Q: What does r²SCAN give for La3O4Br (P4/mmm) (remark: doubtful)?
A: The hole effective mass mh* harmonically averaged over directions is 1.927 m_e.

Q: What does PBEsol give for AgSc2In (Pmmm)?
A: The incompressibility is 83 GPa.

Q: What does PBEsol give for Cs4BaSr3Bi4 (I-42m) (under biaxial strain of +1.6% in the (001) plane)?
A: The calculated energy band gap is 0.63 eV.

Q: What does r²SCAN give for MgSnNi2 (Fm-3m)?
A: The electrical resistivity at 300 K is 8.6 μΩ cm.

Q: What does r²SCAN+rVV10 give for MgCdHg3O5 (P1) (remark: doubtful)?
A: The hole effective mass mh* harmonically averaged over directions is 2.030 m_e.

Task: estimate the OFR2 result for Si4Ge3C (P-43m).
Answer: DOS within ~0.4 eV of EF 0.088 states/eV per atom and energy of mixing ΔE_mix (reference states: SiC and SiGe, both in space group F-43m) 254.5 meV per atom

Q: What does PBEsol give for Sn2GeSi5 (P-42m) (remark: without LO-TO splitting)?
A: The ω_max(Γ) is 435 cm-1.

Task: estimate the r²SCAN result for MgCdGe2P3As (P1) (remark: without LO-TO splitting).
Answer: ω_max(Γ) 379 cm-1

Task: estimate the r²SCAN result for YNi2Si2 (I4/mmm) (under biaxial strain of +2% in the (110) plane).
Answer: out-of-plane strain ε⊥ for the (110) orientation -1.712 %

Task: estimate the PBEsol result for ZrNb3C2P2 (P3m1) (on the lattice of TiNb3C2P2).
Answer: lowest zone-centre optic mode frequency (negative when imaginary) 138.5 cm-1

Task: estimate the WC+SOC result for white tin (tin) (under biaxial strain of +1.6% in the (100) plane).
Answer: DOS within ~0.2 eV of EF 0.491 states/eV per atom and mean carrier speed at the Fermi energy 12.02 10⁵ m/s

Task: estimate the AM05 result for VNbC2 (R-3m).
Answer: average volume per atom 9.9 Å³/atom

Task: estimate the SCAN result for RuPdSi2 (Fm-3m).
Answer: calculated energy band gap 0.00 eV

Task: estimate the HSE06+D3 result for InGaSSe (P63mc) (strained +2.25% in shear between [1-100] and [0001]).
Answer: mean nearest-neighbor separation 2.491 Å, minimum first-shell coordination distance d_min of Se 2.587 Å and longest Se–X distance (X = first-shell neighbor) 2.588 Å

Task: estimate the r²SCAN result for β-Ge3N4 (P63/m) (-1% biaxial strain in the (10-10) plane).
Answer: average volume per atom 12.2 Å³/atom

Q: What does PET-OMAD-S (machine-learned potential) give for TiMoPd (P4/nmm)?
A: The stiffness matrix element C44 is 78.25 GPa, the Voigt-Reuss-Hill Poisson ratio ν_VRH is 0.332, the polycrystalline longitudinal sound velocity is 5.489 km s⁻¹, the isotropic aggregate VS is 2.753 km s⁻¹ and the Debye temperature ΘD from the average sound velocity is 371.6 K.

Task: estimate the HISS+SOC result for In2Te (R-3m) (at 8 GPa).
Answer: DOS within ~0.2 eV of EF 0.299 states/eV per atom

Q: What does LDA give for TiGeSn2S4Se4 (P1)?
A: The formation energy is -0.55 eV/atom.

Q: What does LDA (VWN) give for MnFe2Ni3 (P4/mmm)?
A: The total magnetic moment per atom is 1.79 μB/atom.

Task: estimate the TM result for Nb2Mo3N5 (P-6m2).
Answer: DOS within ~0.2 eV of EF 0.390 states/eV per atom

Task: estimate the rMGGAC result for SrCa2As2 (P-3m1) (constrained to the SrCa2P2 lattice) (remark: doubtful: the run may have ended in a false, metastable or unconverged electronic or spin state).
Answer: calculated lowest direct bandgap 2.566 eV

Q: What does r²SCAN give for MgCdSTe (R3m)?
A: The average volume per atom is 28.8 Å³/atom.

Q: What does SCAN+rVV10 give for Mg2Si2As3P (C2)?
A: The hole effective mass mh* harmonically averaged over directions is 0.289 m_e.

Task: estimate the rMS-RPBEl result for V5Al (Cmmm) (at 20 GPa).
Answer: average volume per atom 12.5 Å³/atom